Simulation summary

ordered In0.75Al0.25As (P-43m), rhenium-on-aluminum substitution (Re_Al), chemically ordered alloy by DD-RSH-CAM → lowest stable net charge 0.00 e
stibnite Sb2S3 (Pnma), Bi on S's site, on the 4c site with 3 Sb neighbours at a mean 2.75 Å by r2SCAN+rVV10 with HSE06 band edges (remark: this method missed its lab check) → lowest stable net charge -1 e
α-Si3N4 (P31c), interstitial Al by DD-RSH-CAM (remark: a lower state may be missing; the carriers may be the host's own; a charge may not be stable; this method missed its lab check) → lowest stable net charge -5 e
Ta3N5 (Cmcm), interstitial Pt by DD-RSH-CAM (remark: a lower state may be missing; a further charge may be stable; this method missed its lab check) → lowest stable net charge 0.00 e
ordered ZnSe0.25S0.75 (P-43m), iron interstitial (Fe_i), chemically ordered alloy by r2SCAN with HSE06 band edges (remark: a lower state may be missing; a further charge may be stable) → lowest stable net charge 0.00 e
ordered PbZr0.5Ti0.5O3 (R3m), manganese-on-titanium substitution (Mn_Ti) by r2SCAN with HSE06 band edges (remark: a further charge may be stable; this method missed its lab check) → lowest stable net charge -2 e
CdTe, ruthenium interstitial (Ru_i) by HSE06 hybrid DFT (remark: a lower state may be missing; this method missed its lab check) → lowest stable net charge 0.00 e
Al8SbAs7 (F-43m), Bi on Al's site, an ordered alloy, on the 16e site with 4 As neighbours at a mean 2.48 Å by HSE06 hybrid DFT → lowest stable net charge 0.00 e
As2Se3 (C2/m), niobium-on-arsenic substitution (Nb_As), 4i Wyckoff site, 6 Se neighbours, mean distance 2.68 Å by HSE06 hybrid DFT (remark: a charge may not be stable; this method missed its lab check) → lowest stable net charge -2 e
rhombohedral BaTiO3, manganese-on-titanium substitution (Mn_Ti) by HSE06 hybrid DFT (remark: the carriers may be the host's own; a charge may not be stable; this method missed its lab check) → lowest stable net charge -3 e
GeAsSe (Pnna), silicon interstitial (Si_i) by r2SCAN+rVV10 with HSE06 band edges (remark: a lower state may be missing; a further charge may be stable) → lowest stable net charge -2 e
orthorhombic Sb2Se3, nitrogen-on-selenium substitution (N_Se), 4c Wyckoff site, 3 Sb neighbors, mean distance 2.87 Å by HSE06 hybrid DFT (remark: a further charge may be stable; not checked against measurements) → lowest stable net charge -1 e
rhombohedral perovskite LaAlO3, tungsten-on-lanthanum substitution (W_La) by HSE06 hybrid DFT (remark: a charge may not be stable) → lowest stable net charge -2 e
ordered Mg0.5Zn0.5Se (P-4m2), phosphorus-on-selenium substitution (P_Se), chemically ordered alloy by HSE06 hybrid DFT (remark: a further charge may be stable; not checked against measurements) → lowest stable net charge -1 e
ordered Ga0.875Al0.125As (F-43m), bismuth-on-gallium substitution (Bi_Ga), alloy with ordered site occupancy, 4a crystallographic site with 4 adjacent arsenic atoms, 2.46 Å away on average by r2SCAN with HSE06 band edges → lowest stable net charge 0.00 e